PBE gives a (111) film of La2MnGa6 (about 10 Å thick (on the ordered crystal's own axes), with Cd for the outermost Ga) an electronic density of states near the Fermi level (within about 0.2 eV) of 0.976 states/eV per atom, a spin polarization near the Fermi level of -2.52 % and a largest single-site spin moment (m_max) of 2.980 Bohr magnetons.